## Ba$_{2}$Pd$_{6}$CuP [R$\bar{3}$m, #166], (11$\bar{2}$0) facet, thickness t = 13.6 Å
r2SCAN meta-GGA results
density of states within about 0.2 eV of the Fermi level: 0.363 states/eV per atom